First-principles data

Calculations on an O atom (bonded to 3 Zn; to 1 Ga and 2 Zn without the defect; 1.54 Å from the defect) at interstitial H (charge -1; as a hydroxyl; nearest metals Zn at 2.2 Å, Zn at 2.3 Å, Zn at 2.4 Å, Zn at 2.5 Å and Zn at 2.8 Å) in amorphous Ga-Zn oxide (Ga:Zn = 1:1) with DFT-r2SCAN (remark: not checked against measurements; a learned potential made the glass; metals trap two of the electrons; includes a lasting rearrangement of the glass; without the cell's charged background, about 0.2 eV higher per unit of positive charge; with the core hole its sign may differ) yield an initial-state ΔBE(O 1s) vs. the O mean in the defect-free film of -0.25 eV and a change in the atom's initial-state O 1s binding energy on introducing the defect of 0.24 eV. Calculations on wz-ZnO with a cation-site Ca concentration of 8.33% ((0001) film biaxially strained by 0%, one Zn44Ca4O48 SQS, P reversal in 48 f.u., lowest path found, path unconstrained) with DFT (LDA) (remark: not checked against measurements) yield a ΔE_sw (switching barrier) of 59.5 meV per formula unit. With DFT-HSE06, we obtain for tetragonal (P42/nmc) HfO2 with Ho on 18.8% of the cation sites and compensating vacancies on 4.69% of the O sites (stress-free, one quasi-random Hf26Ho6O61 cell) (remark: the same calculation in r2SCAN+rVV10 missed its lab check; the tetragonal cell is distorted, and is tetragonal only on average; linear only in small fields; nearer to cubic than to tetragonal) an ε_r^S (static, mean) of 27.9, a smallest principal value of ε_r^S (static) of 24.9, a second-largest principal static permittivity at constant strain of 25.6 and an ε_max^S (static, largest principal value) of 33.1. With r2SCAN molecular dynamics, we obtain for one impact of a neutral 50 eV Ar atom on rearranged form of amorphous Al2O3 with F (incident along the normal, aimed at a point 0.1 Å from the highest Al atom, on a line that passes 0.84 Å from F 1.3 Å above the top and 0.10 Å from Al at the top, slab at 0 K) (remark: not checked against measurements; one trajectory, not a mean; a learned potential made the glass) a number of lost slab bonds between the atoms that remain, after relaxing of 6 and a number of bonds formed anew between the slab's remaining atoms, relaxed structure of 8. Calculations on the aqueous oxidation of the Ge-Ge bond of GeH(GeH3)2-GeH3 (a cluster model of germanium) by H2O2 (3 further explicit waters, etchant at 1 mol/L, one-step oxidation) with r2SCAN-D4/SMD//B3LYP-D4 (remark: this method missed its lab check; the change with temperature is unreliable; another saddle is lower in this method; ωB97M-V's barriers for Ge and SiGe are far above those from measured etch rates) yield a log₁₀(k_TST/s⁻¹) per bond (80 °C, [etchant] = 1 M) of -9.3. With DD-PBE0 on HSE06 geometries, we obtain for W on Hf's site in HfO2 in Pca21 (charge +1, spin 1/2, about C1 symmetry, nucleus: W with 7 O at 1.93 to 2.20 Å, part of the defect and with the most spin) (remark: transition-metal guests' couplings missed their lab check; much of the isotropic part may be the PAW potential's error; the PAW potential made test molecules' isotropic parts too large; the electron may be partly the host's own; the orbital term is left out, and may be large; the isotropic part lacks core polarization) an A_iso(¹⁸³W) of -196 MHz. With PBEsol ΔSCF on r2SCAN geometries, we obtain for Ga on Zr's site next to Ti on Zr's site in monoclinic ZrO2 in P21/c (charge -1, atom: Ga with 6 O at 1.93 to 2.47 Å, part of the defect) (remark: such values missed their lab check, which had only other elements) a Ga 2p BE shift referenced to the gallium-on-zirconium defect with charge -1 of 0.03 eV. Calculations on a Ga atom (bonded to 4 O; 2.59 Å from the defect) at interstitial H (charge +1; as a hydroxyl; nearest metals Ga at 2.3 Å, In at 2.4 Å, Ga at 2.6 Å, In at 3.0 Å and In at 3.4 Å) in amorphous In-Ga oxide (In:Ga = 2:1) with HSE06 on r2SCAN geometries (remark: such values missed their lab check; a learned potential made the glass) yield a ⁷¹Ga quadrupolar coupling constant C_Q of 10.5 MHz. With harmonic transition-state theory on rev-vdW-DF2, we obtain for the reaction Rh(Me-amd)(CO)* → Rh(Me-amd)* + CO* on Si-terminated MnP-type RhSi(011) (axes b < a < c) precovered with 15.2 Si per nm² (1.58 nm² cell, Me-amd: N,N'-dimethylacetamidinate) (remark: this method missed its lab check on clean surfaces' barriers; the surface itself rearranges; the barrier may be far too high, as the path may not begin at the reactant's lowest pose) a common logarithm of the rate constant of the back reaction in s⁻¹ per site, at 300 °C and unit coverages of 11.0. Calculations on a surface Mg atom (bonded to 5 O, and to O of the adsorbate; 0.1 Å above the adsorbate-free surface's top heavy atom; one of 4 alike) beside intact adsorbed Ti(OiPr)4 on clean (100)-oriented MgO surface (surface coverage 0.57 nm⁻²) with r2SCAN ΔSCF on r2SCAN+rVV10 geometries (remark: its lab check passed, but had no case like this) yield a binding energy offset of the magnesium 2p3/2 photoemission peak from the substrate's own peak of 0.61 eV, a Mg 2p3/2 core-level shift excluding final-state screening, relative to the same line of the substrate of 0.52 eV and a Mg 2p3/2 core-level shift from the substrate line (final-state part only) of 0.09 eV. Calculations on Sb on Ti's site in TiC in Fm-3m with DFT-r2SCAN yield a QTAIM atomic charge q(Sb) of 2.02 e, a Sb magnetic moment of 0 μB and a d_min(Sb-C) of 2.21 Å. Calculations on P incorporated on the N sublattice neighboring P incorporated on the N sublattice in wurtzite GaN (charge +1, spin 1/2, about Cs symmetry, nucleus: Ga with 4 N at 1.93 to 1.95 Å, 5.04 Å from the atom with the most spin, mean of 2 alike) with DFT-HSE06 (remark: this charge is never the stable one; the isotropic part lacks core polarization) yield a ⁶⁹Ga isotropic hyperfine coupling of 4.48 MHz and a b(⁶⁹Ga) (axial hf term, A∥ = a + 2b) of 2.77 MHz. Calculations on CuPd in Pm-3m, no. 221 (sheared along [1-11] on (110), cell otherwise free to relax) with DFT-r2SCAN yield a volumetric strain at a shear strain of 1.4% of 0.0 % and a volumetric strain at a shear strain of 3.5% of 0.0 %. Calculations on the reaction O-H* + O-Cu(hfac)* → (O)2Cu* + Hhfac (later ligand exchange; following O-H* + Cu(hfac)2 → O-Cu(hfac)* + Hhfac; the grafted Cu is bonded to one O and one OH of the surface) on amorphous SiO2 with 4.1 OH per nm² (1.45 nm² cell) with r2SCAN+rVV10 (remark: may be largely strain; one patch of a glass that a learned potential made) yield a d_Cu-O (new bond, final state) of 1.82 Å. Calculations on a Ga atom (bonded to 5 O; 3.70 Å from the defect) at an O vacancy (charge 0; the missing O was bonded to 3 Ga; nearest metals Ga at 1.5 Å, Ga at 1.8 Å, Ga at 2.4 Å, Ga at 2.9 Å and In at 3.6 Å) in amorphous indium-gallium oxide (1:5 In:Ga) with DFT-r2SCAN (remark: not checked against measurements; a learned potential made the glass; with the core hole its sign may differ) yield an initial-state ΔBE(Ga 1s) vs. the Ga mean in the defect-free film of -0.15 eV and a change in the atom's initial-state Ga 1s binding energy on introducing the defect of 0.04 eV. With rev-vdW-DF2, we obtain for loss of one H atom from adsorbed AlH2F to the surface, forming AlHF* and H*, on Al-terminated NiAl(100) (remark: this method missed its lab check) a forward activation barrier from the adsorbed reactant of 0.41 eV and a transition-state energy referenced to the vapor-phase reactant of -2.19 eV. With harmonic transition-state theory on optB88-vdW//rev-vdW-DF2, we obtain for Si3H8(ads) → SiH3SiH2SiH2(ads) + H(ads) on Me-amd-precovered (3.2 nm⁻²) Co/Si-terminated CoSi(100) (1.56 nm² cell, Me-amd: N,N'-dimethylacetamidinate) (remark: the same calculation in rev-vdW-DF2 missed its lab check on clean surfaces' barriers; the layer has a lower arrangement that the search missed) a log10 of the reactive sticking coefficient at 300 °C, neglecting site blocking by the layer of -2.5. Calculations on NiAl3 in Pnma, no. 62 (Fe3C-type structure (c < a < b), (010)[001] shear, other stress components relaxed) with DFT-r2SCAN yield a Cauchy shear stress at 1.4% shear strain of 1.27 GPa, a Cauchy shear stress at 3.5% shear strain of 3.15 GPa, a Cauchy shear stress at 7% shear strain of 5.89 GPa, a Cauchy shear stress at 10.5% shear strain of 7.71 GPa, a Cauchy shear stress at 14% shear strain of 8.93 GPa and a Cauchy shear stress at 15.8% shear strain of 9.20 GPa. With DFT-PBEsol, we obtain for the band of the twist of CH2 bonded to C and Ru (mixed with the rock of CH2 bonded to C and Ru; 2 modes per cell) at the reacting site after the step Ru(dmbd)(CO)3 → Ru(dmbd)(CO)2* + CO* (dmbd = 2,3-dimethylbutadiene) on clean W(110) surface (1.1 nm² supercell) (remark: such values missed their lab check in r2SCAN+rVV10; the product may have lower forms) a harmonic vibrational frequency (intensity-weighted average) of 748 cm^-1. With DFT-r2SCAN, we obtain for Ir on Ta's site in Ta2AlC in P63/mmc an Ir magnetic moment of 0 μB, a trace of the relaxation volume tensor of -2.7 Å3, a d_min(Ir-C) of 2.27 Å and a d_min(Ir-Al) of 2.63 Å. With PBEsol + non-self-consistent spin-orbit coupling on rescaled r2SCAN geometries, we obtain for a freestanding 1.22-nm-thick (100)-oriented thin film of PtAl in P2_13, no. 198 (10 atomic layers, Al/Pt termination on both surfaces, each cut 0.92 Å above the next Al/Pt layer, ordered F adlayer on the top surface at 4.2 atoms/nm², T = 300 K, transport along the higher-conductance in-plane <100> direction) (remark: not checked against measurements) a ballistic conductance per unit width for a Fermi level shift of -0.2 eV of 4.88 G₀/nm, a ballistic conductance per unit width for a Fermi level shift of -0.1 eV of 3.63 G₀/nm, a ballistic conductance per unit width for a Fermi level shift of +0.1 eV of 4.40 G₀/nm and a ballistic conductance per unit width for a Fermi level shift of +0.2 eV of 4.49 G₀/nm. With optB86b-vdW on r2SCAN geometries, we obtain for Li diffusion via vacancies in NiSi2 in Fm-3m, no. 225 (substituting for Si, as a complex with a vacant Si site) (remark: the same calculation in r2SCAN missed its lab check; may not be converged with the cell's size; an upper bound) a diffusion activation energy at constant vacancy concentration of 1.51 eV. With PBEsol on r2SCAN geometries, we obtain for Fe diffusion via vacancies in ZrN in Fm-3m, no. 225 (substituting for Zr, as a complex with a vacant Zr site) (remark: not checked against measurements; activation energies built on it missed their lab check) an E_m (3D) of 2.96 eV and a highest saddle-point energy for solute jumps, relative to the most stable solute–vacancy pair of 2.96 eV. Calculations on Sn-doped cubic SrTiO3 (Pm-3m) with 6.25% of the Ti sites substituted (1.0×10²¹ cm⁻³) (without spin-orbit coupling, periodic arrangement of neutral dopant atoms, undoped bulk r2SCAN cell dimensions) with TASK on r2SCAN geometries (remark: not checked against measurements; forms that distort the whole host were lower) yield a root-mean-square matrix element for electron scattering by dopants, multiplied by the cell volume, at wavevector transfer 0.80 Å⁻¹ and 0.09 eV from the band edge of 120 eV Å³.